Simulation summary

crystal	space group	method	remark	maximum zone-center phonon frequency (no LO-TO splitting) [cm^-1]
tetragonal GaCo4Mg3	P4/mmm	r2SCAN	doubtful: it relaxed to a cell whose proportions differ from the given one's by over 8%; without LO-TO splitting	318
C10H8P3O6V	C2	rVV10	without LO-TO splitting	3119
Cu2Ga2SiGeSe8	C2	SevenNet-0+D3(BJ) (machine-learned potential)	without LO-TO splitting	374
Zr3TaGe2	P-3m1	PET-OMat-S (machine-learned potential)	without LO-TO splitting	237